First-principles data

one-shot HSE06 on r2SCAN+rVV10 orbitals and geometries predicts that a freestanding (211)-oriented antipolar Pbca HfO2 thin film with a thickness of 2 cation layers (orientation given in the axes of a 10.0 × 5.2 × 5.0 Å cell, both faces clean) (remark: not checked against measurements; it may have no barrier to the lower form; only metastable) has a surface energy γ (mean of both faces) of 1.24 J/m² and an energy with respect to the bulk monoclinic (P21/c) phase of 922.3 meV per cation.